DFT results

## selenium jump along the Si⁴⁺-O-Al linkage in model B of amorphous SiO2 strained by -2.1% (charge -1, aluminum in place of Si⁴⁺, across site 1, Si-O-Si bond angle of 114°)
HSE06 results
net energy change on hopping: -0.640 eV

## amorphous Ti0.62(Si,Ge)0.38 contact on Si0.5Ge0.5 (sample 3) with In in place of the plane-1 Si atom at site 1 (adjacent to 3 Ti, 2 Ge and 1 Si)
HSE06 with spin–orbit coupling results
segregation energy relative to the bulk: -1.25 eV
electron injection barrier shift: -0.084 eV

## Σ3(111) GB in Rh with Cl and F co-segregated to the large- and small-volume substitutional sites, respectively, in a 3-fold supercell
r²SCAN results
ΔE_seg per defect: -1.24 eV
grain boundary excess energy: -2.00 J/m2
excess free volume: 2.52 Å
specific resistance: 1.504 fΩ m²

## oxygen on Al_ML/Ir/Rh(111)
RPA (VASP, free layers: 2, k points: 12, layers: 4) results
adsorption energy of oxygen on increasing the coverage from 1/2 to 1 ML: -4.99 eV

## S for Si in plane 4 (site 6, with 4 Si as neighbours) at a contact of amorphous Ti0.50Si0.50 on Si, wide sample 8
a tunnelling model on r²SCAN (VASP, relaxed) results
log10 of the specific contact resistance in Ω cm²: -9.40

## O2 on Mo(110) precovered with 1/4 ML O
BEEF-vdW (VASP, free layers: 2, k points: 12, layers: 4) results
E_act (O2 diss.): 0.00 eV
O2 dissociative chemisorption energy: -6.94 eV
work function of the surface without the incoming O2: 4.93 eV

## O/Al/Rh/Al(111) at +2% strain
the mean of r²SCAN and BEEF-vdW results
adsorption energy of oxygen at a coverage of 1/4 ML: -4.38 eV
adsorption energy E_ads of the O added between 1/4 and 1/2 ML: -4.58 eV
adsorption energy of oxygen on increasing the coverage from 1/2 to 1 ML: -5.30 eV
change in work function at a coverage of 1/4 monolayer: 0.31 eV
ω⊥ of adsorbed O at θ = 1/4 ML: 439 cm-1
ΔE_swap of the top two layers with O adsorbed: 2.3 eV atom⁻¹

## oxygen adlayer formed by exposing Pt(111) to 100 langmuirs of O2 at 300 K
the mean of r²SCAN and BEEF-vdW results
remark: a saddle wasn't confirmed
adsorption energy of the last-adsorbed oxygen atoms: -1.08 eV
adsorption energy averaged over all adsorbed O atoms: -1.08 eV

## As migration along the Si⁰-Si³⁺-O path at the Si(001)/SiO2 interface under +0.4% strain (model B, entry 5, Si-Si bond length 2.34 Å, Si-O-Si bond angle 137°)
HSE06 (CP2K, on relaxed structures) results
net energy change on hopping: 1.79 eV

## Si⁰–Si¹⁺–O diffusion pathway of P at a roughened Si(001)/SiO2 interface (entry 29: Si–Si distance 2.36 Å, Si–O–Si angle 144°)
HSE06 results
formation energy with respect to the atom in crystalline silicon: 1.98 eV
net energy change on hopping: 0.630 eV
diffusion barrier: 1.22 eV

## tungsten Σ5(310) boundary with an interstitial oxygen impurity at site #1
r²SCAN (CP2K, on a learned potential's structure, mesh ang: 28, transmission mesh ang: 130) results
specific resistance: 2.129 fΩ m²

## P_Si at the a-Ti0.50(Si,Ge)0.50/Si0.5Ge0.5 contact (sample 3, plane 3, site 1, neighbours: 2 Ge, 2 Si)
HSE06 with spin–orbit coupling results
segregation energy relative to the bulk: -0.98 eV
electron injection barrier shift: -0.371 eV